tetragonal niobium iridium platinum boride NbIrPt6B [P4/mcc, No. 124], (100) slab | r2SCAN+rVV10 | surface energy γ 2.01 J/m2
SrLaAlTiO6 [P4bm], (111) surface | r2SCAN | surface energy γ 1.49 J/m2